DFT results

According to PBE+D3(BJ), HfPtS4 (No. 10) (biaxially strained by -1.2% in the (100) plane) has a calculated bandgap energy of 0.66 eV.